Calculated properties

MS-PBEl gives Ti2AlC MAX phase (-2% uniaxial deformation along [1-100]) an electronic DOS in a window of about ±0.2 eV centered on the Fermi energy of 0.350 states/eV per atom, a strain energy of 5.333 meV per atom and a longitudinal stress in uniaxial tension (+) or compression (−) of -6.041 GPa.